Calculated properties

HSE06 hybrid DFT gives S_N–Mn_Ga in GaN (charge 0, spin 5/2, about Cs symmetry, nucleus: Ga with 4 N at 1.90 to 1.96 Å, 3.22 Å from the atom with the most spin, mean of 2 alike) a quadrupole coupling eQVzz/h of ⁶⁹Ga of -12.1 MHz, a field-gradient asymmetry η of 0.56, a net spin on the atom (in its Voronoi cell) of 0.010 electrons, a net s spin on the atom (in its PAW sphere) of 0.003 electrons, a net p spin on the atom (in its PAW sphere) of 0.004 electrons and a net d spin on the atom (in its PAW sphere) of 0.003 electrons.
r2SCAN on HSE06 geometries predicts that Li_i–N_O in monoclinic Ga2O3 (charge +1, spin 1/2, on the O site with 3 Ga at a mean 1.87 Å, about C1 symmetry, nucleus: Ga with 5 O at 1.94 to 2.13 Å and 1 N at 1.95 Å, 1.95 Å from the atom with the most spin) has a quadrupole coupling eQVzz/h of ⁶⁹Ga of -27.3 MHz and a net spin on the atom (in its Voronoi cell) of -0.006 electrons.